First-principles data

Mg5 S3 Te2(100) surface in I-4m2, #119, film 8.6 angstroms in thickness
functional: DFT-PBEsol
CBM depth below vacuum: 3.19 eV

Ba1 C1 Cl1 N1 S1(010) surface in P2_1/m, #11, film 11.4 angstroms in thickness
functional: HSE06@PBE
CBM depth below vacuum: 1.12 eV

Mo2 S3 Te3 W1, nanosheet
functional: DFT-PBE
remark: doubtful
CBM depth below vacuum: 4.79 eV

LaSH in P4/nmm, (100) surface, 16.3 Å film
functional: HSE06@PBE
CBM depth below vacuum: 2.73 eV

In3 P2 Sb1(100) surface in I-4m2, #119, film 8.8 angstroms in thickness
functional: HSEsol
CBM depth below vacuum: 3.94 eV

4H-SiC(10-10) surface, 10.7 Å slab, dangling bonds saturated with H
functional: RPBE
CBM depth below vacuum: 2.36 eV

Al1 As1 Ga2 P2(11-20) surface in P3m1, #156, film 7.8 angstroms in thickness
functional: DFT-PBEsol
CBM depth below vacuum: 4.27 eV

O2 Si1, slab model of the (001) surface, thickness of about 9 Å, with substitution of the outermost O by S
functional: PBE+D3
CBM depth below vacuum: 4.24 eV

Mo1 S3 Se3 W2, nanosheet
functional: DFT-PBE
remark: doubtful
CBM depth below vacuum: 3.70 eV

ferroelectric LiNbO3 in R3c, (11-20) surface, 7.8 Å film
functional: HSE06@PBE
CBM depth below vacuum: 3.45 eV
experiment: LiNbO3 (R3c): electron affinity = 1.5 eV

Al1 As3 Ga4 P2(11-20) surface in R3m, #160, film 7.9 angstroms in thickness
functional: DFT-HSE06
CBM depth below vacuum: 3.86 eV

sinoite (Si2N2O), (010)-oriented surface, film 11.0 angstroms in thickness
functional: DFT-r2SCAN
CBM depth below vacuum: 3.08 eV